When the (C_{O} + Sr_{Hf}) complex in monoclinic HfO2 (charge +2, at a 3-fold site of O, C1 symmetry, local vibrational mode: the highest of 3, mainly a stretch of O-C) is calculated with HSE06 at r2SCAN's lattice (remark: its lab check passed, but had no case like this), the harmonic wavenumber is 1364 cm^-1.

When solid Cu2(C6H10)2(C2O4) (C6H10 has SMILES CCC#CCC, C2O4 has SMILES O=C([O-])C(=O)[O-]) (2 formula units per primitive cell of the P21/c molecular crystal) is calculated with r2SCAN-D4//rev-vdW-DF2 (remark: the same calculation in rev-vdW-DF2 missed its lab check on differences between like compounds), the sublimation energy excluding zero-point and thermal contributions is 173.9 kJ mol⁻¹, the ΔH_sub(298 K) is 170.1 kJ mol⁻¹ and the D4 dispersion correction to the static sublimation energy is 88.2 kJ mol⁻¹.

We ran DFT (r2SCAN) on an O atom (bonded to 3 In and 1 Zn; 3.40 Å from the defect) at interstitial H (charge -1; as a hydroxyl; nearest metals Zn at 2.4 Å, In at 2.6 Å, In at 2.6 Å, In at 3.0 Å and In at 3.0 Å) in amorphous InGaZnO_x (In/Ga/Zn molar ratio 4/2/3) (remark: not checked against measurements; a learned potential made the glass; it may ionize in a larger cell; metals trap two of the electrons, and in HSE06 such forms are almost never as stable as charge +1; includes a lasting rearrangement of the glass; without the cell's charged background, about 0.2 eV higher per unit of positive charge; with the core hole its sign may differ) and found that its initial-state chemical shift of the O 1s binding energy from its mean in the defect-free film is 0.01 eV and its initial-state O 1s core-level shift (CLS) from the same atom's binding energy in the pristine structure is 0.28 eV.

When the reaction Ir(cyclo[CCHCHCHCH])(CH2CHCHCH2)* → Ir(CH2CHCHCH2)* + cyclo[CCHCHCHCH]* on Ir(211) is calculated with RPBE//rev-vdW-DF2 (remark: this method puts whole depositions too far uphill), the energy of reaction with all species adsorbed separately is 0.37 eV.

When the band of the Al-N stretch of NH bonded to Al and N (mixed with the skeletal bend at NH2 bonded to Al and N; one mode per cell) at the reacting site after the step N2H4(g) → N2H3* + H* (at two bonded surface atoms (bare Al and bare N)) on clean AlN(10-10) (cell area 1.2 nm²) is calculated with DFT (PBEsol) (remark: not checked against measurements; the product may have lower forms; rough, from few k-points), the in-plane infrared intensity I_x + I_y per cell is 65 km/mol.

When the etch step (*Ge)2(*SiH)GeH + NF2(g) → (*Ge)2(*SiH)Ge• + NHF2(g) (NF2• taking H) on Si0.5Ge0.5(100)-(2×1), with one H on each dimer atom (1.22 nm² cell) is calculated with r2SCAN+rVV10 (remark: one random arrangement of the alloy), the N-H distance at the transition state (a bond that the reaction forms) is 1.47 Å, the germanium–hydrogen separation in the transition state for the bond that breaks is 1.68 Å and the lower bound on the wavenumber of the unstable (imaginary) mode at the TS is 1005 cm^-1.

When an O atom (in C6H5CoO; bonded to C, and to Ru of the surface) of reacted CoCp(CO)2 (split into C6H5CoO (on Ru) and CO (on Ru)) on clean Ru(0001) surface (0.99 nm⁻² coverage) is calculated with PBEsol ΔSCF on r2SCAN+rVV10 geometries (remark: its lab check passed, but had no case like this; other products may be lower), the O 1s binding energy (referenced to the Fermi level, calibrated to one measured line) is 531.03 eV.

We ran r2SCAN+rVV10//rev-vdW-DF2 on the reaction Cu(acac)* + H* → Cu* + Hacac* on Al-terminated θ-CuAl2(001) (Hacac: acetylacetone (enol), acac: acetylacetonate) (remark: the same calculation in rev-vdW-DF2 missed its lab check; the surface itself rearranges) and found that its activation barrier from reactants adsorbed at infinite separation is 1.24 eV.

When an isolated pair of neutral In and Sn atoms (lowest electronic state found, spin-unrestricted) is calculated with scalar-relativistic r2SCAN (remark: spin-contaminated, so the true ground state's may differ), the number of excess majority-spin electrons at a distance of 0.5 Å is 1.

We ran scalar-relativistic r2SCAN on an isolated pair of neutral Mn and Tc atoms (lowest electronic state found, classical scattering by the repulsive part of the potential, Tc striking Mn at rest, by laboratory energy) (remark: not checked against measurements) and found that its S_n(E = 278 eV) is 454 eV Å², its S_n(E = 835 eV) is 893 eV Å², its S_n(E = 2782 eV) is 1730 eV Å² and its S_n(E = 8346 eV) is 2740 eV Å².

We ran transition-state theory on rev-vdW-DF2//r2SCAN+rVV10 on the reaction O-H* + Hf(MeCp)2Me(OMe) → O-Hf(MeCp)2Me* + MeOH (Hf(MeCp)2Me(OMe) = methoxo(methyl)bis(methylcyclopentadienyl)hafnium) on methyl-terminated amorphous SiO2 with residual OH (2.8 Si-CH3 and 1.4 OH per nm²), a model of SiOCH (1.45 nm² slab cell, gas phase at 10 Pa) (remark: this method missed its lab check on sticking probabilities; one patch of a glass that a learned potential made; the slab may have a lower form) and found that its common logarithm of the net per-site reaction rate in s⁻¹ at 150 °C, competition from other reactions ignored is 0.5, its common logarithm of the net per-site reaction rate in s⁻¹ at 250 °C, competition from other reactions ignored is -0.4, its common logarithm of the net per-site reaction rate in s⁻¹ at 350 °C, competition from other reactions ignored is -1.1 and its common logarithm of the net per-site reaction rate in s⁻¹ at 450 °C, competition from other reactions ignored is -1.5.

We ran a collision-limit estimate on PBE0-D3(BJ) on the gas-phase reaction Sn(OH) → Sn + OH (remark: not checked against measurements; spin-orbit coupling is treated only roughly) and found that its log10 of the upper limit to the high-pressure-limit rate constant (s⁻¹) at 200 °C is -22.5, its log10 of the upper limit to the high-pressure-limit rate constant (s⁻¹) at 300 °C is -16.0 and its log10 of the upper limit to the high-pressure-limit rate constant (s⁻¹) at 400 °C is -11.4.

When the gas-phase dissociative ionization e⁻ + PCl2(OSiMe3) → PCl2 + OSiMe3⁺ (rearranged) + 2 e⁻ is calculated with B2GP-PLYP-D3(BJ)//ωB97X-D3(BJ) (remark: not checked against measurements), the thermodynamic threshold (T = 0 K) is 10.36 eV.

When the 180° domain boundary on (10-10) in wurtzite CdS (IDB* boundary on {10-10}, +3% equibiaxial strain ⊥ c) is calculated with HSE06 on r2SCAN+rVV10 geometries (remark: not checked against measurements; small changes of the gap are unreliable), the calculated band-gap energy (of a single domain, on the supercell's k-mesh) is 2.05 eV, the calculated band-gap energy (with the walls, on the supercell's k-mesh) is 2.05 eV, the VBM shift relative to a single domain is 0.02 eV and the CBM relative to the single-domain CBM is 0.01 eV.

We ran scalar-relativistic r2SCAN on an isolated He⁰–Xe⁰ atom pair (energetically lowest electronic state obtained) and found that its highest occupied orbital eigenvalue ε_H at 1.4 Å is -4.42 eV, its highest occupied orbital eigenvalue ε_H at 1.5 Å is -5.06 eV, its highest occupied orbital eigenvalue ε_H at 1.6 Å is -5.68 eV, its highest occupied orbital eigenvalue ε_H at 1.8 Å is -6.71 eV, its highest occupied orbital eigenvalue ε_H at 2 Å is -7.44 eV and its highest occupied orbital eigenvalue ε_H at 2.2 Å is -7.91 eV.

We ran scalar-relativistic MP2 on an isolated Ti⁰–Cr⁰ atom pair (most stable electronic state found, E = 0 for the dissociated atoms) (remark: not checked against measurements; less sure, as one determinant describes the pair poorly; far from CCSD(T), as second order isn't enough) and found that its V(r = 1.4 Å) is -5.184 eV, its V(r = 1.5 Å) is -6.769 eV and its V(r = 1.6 Å) is -3.581 eV.